Calculated properties

At the DFT-r2SCAN level, interfacial Ga in the Cu(111)/N-TiN(111) coincidence interface (N-terminated TiN) (most stable site, one solute atom per 0.66 nm², matched at 4:3 surface cells, rotated by 30°, TiN strained by -2.4% and -2.4%) (remark: an idealized interface, with no sites tried inside the TiN) shows a nearest Cu neighbor distance of the Ga solute of 2.45 Å, a Bader charge of the Ga solute of 0.29 e and a Voronoi cell volume of the Ga solute of 11.6 Å^3.